First-principles data

CsHgInF6 (No. 149) by HSE06+BSE → lowest direct exciton binding energy 2.076 eV, lowest dipole-allowed exciton energy 3.708 eV, RI at 589 nm (incl. excitons) 1.580
MgCdGe (F-43m), +2.25% uniaxial strain along [111] by HISS (remark: doubtful: so small a gap may close between the k-points) → theoretical E_gap 0.1 eV
Cr4Zn2CO (No. 164) by r2SCAN (remark: not the ground state; doubtful) → minimum optical phonon frequency ω_min at the Γ point (imaginary modes negative) 84.41 1/cm
CoAgAu5 (No. 160) by SevenNet-0 (machine-learned potential) → compression modulus 113 GPa
Nb4PbGaC2 (No. 187) by AM05 → density of electronic states g(E) within roughly 0.2 eV on either side of the Fermi level 0.462 states/eV per atom
BaMg2LaMn (No. 123) by r2SCAN → magnetization M 0.5 μB per atom
In2Ge (Fm-3m) by r2SCAN (remark: without LO-TO splitting) → highest-frequency Γ mode without LO–TO splitting 117 1/cm
B5PAs3Sb (No. 160) by PBEsol → vt (polycrystal) 4.834 km/s, Debye temperature derived from elastic moduli 655.6 K